rhombohedral Cs₂N₄Sn₂W in R3̄, #148; r2SCAN+rVV10; K0: 33 GPa
CaHf3N4 in P63/mmc; DFT-r2SCAN; K0: 224 GPa
rhombohedral Co₂Sn₃Te₃ in R3̄, #148; r2SCAN+rVV10; K0: 84 GPa
triclinic NaS₇W₃ in P1, #1; r2SCAN+rVV10; K0: 30 GPa
tetragonal Au₃Mo₇PdV in P4₂mc, #105; DFT-r2SCAN; K0: 231 GPa
cubic O₆RbThTi₂ in Pm3̄m, #221; DFT-r2SCAN; K0: 180 GPa
ScP2O2N3 in P21/c; DFT-r2SCAN; K0: 149 GPa
Co2GaGe2 in P-3m1; DFT-r2SCAN; K0: 156 GPa
Mg4Rh7Sb6 in Im-3m; r2SCAN+rVV10; K0: 135 GPa
CaHf3N5 in Cmcm; DFT-r2SCAN; K0: 184 GPa
tetragonal N₃SbTh₃ in P4₂/mnm, #136; DFT-r2SCAN; K0: 110 GPa
cubic Al₄Co₃ in Ia3̄d, #230; DFT-r2SCAN; K0: 165 GPa
monoclinic AsNaS₂ in C2/c, #15; DFT-r2SCAN; K0: 27 GPa
orthorhombic InPbPdPt in Cmcm, #63; DFT-PBEsol; K0: 119 GPa
hexagonal Ge₂Ni₆Si in P6̄2m, #189; DFT-r2SCAN; K0: 187 GPa
monoclinic O₄PbTh in P2₁/c, #14; r2SCAN+rVV10; K0: 151 GPa
NaC in Immm; r2SCAN+rVV10; K0: 36 GPa
monoclinic GeIrSe in P2₁/c, #14; DFT-r2SCAN; K0: 145 GPa
NaMg3Ti7SiO16 in P1; r2SCAN+U; K0: 157 GPa
monoclinic GaO₉V₃ in C2/c, #15; DFT-r2SCAN; K0: 44 GPa
hexagonal C₆InNb₁₂PbSi₄ in P6̄, #174; DFT-r2SCAN; K0: 191 GPa
tetragonal MnSi₂ in I4/mmm, #139; DFT-r2SCAN; K0: 176 GPa
tetragonal Fe₄SiSnTi₂ in P4/mmm, #123; DFT-r2SCAN; K0: 190 GPa
Nd7ThRu8O24 in Pmm2; DFT-r2SCAN; K0: 214 GPa
PbSiTeO6 in P312; DFT-r2SCAN; K0: 126 GPa
trigonal Au₄C₃Ti₄ in P3̄m1, #164; DFT-r2SCAN; K0: 176 GPa
tetragonal Ca₂Pd₂Sb in P4/mbm, #127; DFT-r2SCAN; K0: 69 GPa
orthorhombic Ni₄O₆Si in Pmma, #51; r2SCAN+U; K0: 187 GPa
tetragonal FIn₂NSr₆ in I4/mmm, #139; DFT-r2SCAN; K0: 34 GPa
1T-GeTe₂; r2SCAN+rVV10; K0: 27 GPa
Ca9Pt2O9 in I4/mmm; DFT-r2SCAN; K0: 117 GPa
rhombohedral C₂GaSbZr₃ in R3m, #160; DFT-PBEsol; K0: 135 GPa